Calculated properties

At the PBEsol+SOC level, rock-salt lanthanum arsenide ((001)-plane biaxial strain: -2%) (remark: doubtful) shows a DOS within ~0.2 eV of EF of 0.121 states/eV per atom.
According to WC, Mn6AlGaC2 [P4/mmm] has a DOS within ~0.2 eV of EF of 0.802 states/eV per atom, a spin polarization P close to the Fermi level of -39.15 % and a largest local magnetic moment (spin contribution) of 1.866 Bohr magnetons.
At the GGA-PBE level, InCo3BiS2 [R-3m] (+1.5% biaxial strain in the (0001) plane) shows a DOS within ~0.2 eV of EF of 0.390 states/eV per atom, a spin polarization P close to the Fermi level of 47.44 % and a largest local magnetic moment (spin contribution) of 0.351 Bohr magnetons.
According to rev-vdW-DF2, WPCl [P-6m2] has a DOS within ~0.2 eV of EF of 0.671 states/eV per atom.
At the GGA-PBE level, Zr₂TiPtSi₄ [Pm, monoclinic] ((100)-plane biaxial strain: -1%) shows a DOS within ~0.2 eV of EF of 0.463 states/eV per atom, a strain energy per atom of 2.224 meV per atom and an average in-plane stress (tensile positive) of -2.101 GPa.
According to GGA-PBE, RbGaCuAs₂ [P4̄m2, tetragonal] (remark: doubtful) has a DOS within ~0.2 eV of EF of 0.203 states/eV per atom.
According to WC, Ag₂CoSn [P4/nmm, tetragonal] has a DOS within ~0.2 eV of EF of 0.460 states/eV per atom.
At the GGA-PBE level, silicon carbide [P6̄m2, hexagonal] shows a DOS within ~0.2 eV of EF of 0.283 states/eV per atom and a Fermi velocity averaged over the Fermi surface of 10.80 10⁵ m/s.
According to DFT-LDA, HfPt₂NiSi₄ [Pm, monoclinic] has a DOS within ~0.2 eV of EF of 0.426 states/eV per atom.
At the vdW-DF level, B2 LaIn shows a DOS within ~0.2 eV of EF of 0.657 states/eV per atom, a Fermi velocity averaged over the Fermi surface of 3.509 10⁵ m/s and a G_VRH of 19.55 GPa.
At the rSCAN level, aluminum diboride [P6/mmm, hexagonal] ((101̄0)-plane biaxial strain: +1.5%) shows a DOS within ~0.2 eV of EF of 0.120 states/eV per atom, a strain energy per atom of 5.445 meV per atom and an average in-plane stress (tensile positive) of 6.829 GPa.
At the GGA-PBEsol level, CoCu2Al3 [Fmm2] (at 10 GPa) shows a DOS within ~0.2 eV of EF of 0.454 states/eV per atom.
According to GGA-PBEsol, WS2 [P-3m1] has a DOS within ~0.2 eV of EF of 0.362 states/eV per atom and a Fermi velocity averaged over the Fermi surface of 4.612 10⁵ m/s.
At the r²SCAN level, NbTa3 [Cmmm] (on the lattice of NbW3) shows a DOS within ~0.2 eV of EF of 1.230 states/eV per atom and a Fermi velocity averaged over the Fermi surface of 5.122 10⁵ m/s.
According to WC, Ti₂TaMoSi₄ [Pmm2, orthorhombic] ((001)-plane biaxial strain: +1.5%) has a DOS within ~0.2 eV of EF of 0.499 states/eV per atom.
At the GGA-PBEsol level, CoFe₃ [P4/mmm, tetragonal] ((001)-plane biaxial strain: -1.5%) shows a DOS within ~0.2 eV of EF of 0.670 states/eV per atom, a Fermi velocity averaged over the Fermi surface of 3.273 10⁵ m/s, a spin polarization P close to the Fermi level of 0.93 %, a largest local magnetic moment (spin contribution) of 2.512 Bohr magnetons and an average in-plane stress (tensile positive) of -4.361 GPa.